Calculated properties

Within r²SCAN-L, a neutral vacant tungsten site (VW) in orthorhombic ordered W0.5Mo0.5S1.5Se0.5 (Imm2, No. 44) (vs. pure elements, 24 atoms/cell) (remark: doubtful: it includes the strain energy of another functional's geometry) is found to have an energy of formation of 4.84 eV.